trigonal Bi3Pt2Te in P-3, no. 147, bismuth-site antimony (SbBi), 1/18 substitution
functional: r²SCAN+SOC
density of states within about 0.4 eV of the Fermi energy: 0.458 states/eV per atom

orthorhombic Ga4IrCa in Pmma, no. 51, gallium-site mercury (HgGa) (next to 2 Ca, 8 Ga and 2 Ir), 1/16 substitution
functional: TM
density of states within about 0.4 eV of the Fermi energy: 0.305 states/eV per atom

tetragonal Sn4GaZn3Ba2 in P-4m2, no. 115
functional: r²SCAN+SOC
density of states within about 0.4 eV of the Fermi energy: 0.270 states/eV per atom

cubic Al12Mo in Im-3, no. 204, neutral aluminum antisite on the molybdenum site (AlMo), supercell size: 52 atoms
functional: HSE06
density of states within about 0.4 eV of the Fermi energy: 0.251 states/eV per atom